Calculated properties

crystal & system & method & remark & harmonic frequency [cm^-1] & harmonic wavenumber after deuteration (H → D) [cm^-1] \\
\hline
α-cristobalite SiO2(101) with 4.9 single silanols per nm² & band of the torsion of OH2 bonded to La (mixed with the torsion of OH bonded to Si; one mode per cell) at the reacting site before the step La-O-H* + HfCl4 → La-O-HfCl3* + HCl (earlier: LaCp3 binds at O-H and loses Cp as CpH, then H2O replaces the grafted group's Cp with OH, releasing CpH (twice)), 1.6 nm² cell & r2SCAN+rVV10 & such values missed their lab check in r2SCAN+rVV10; other bonds also changed, which the equation doesn't show; less sure, as it couples to atoms that were held & 423 & 312 \\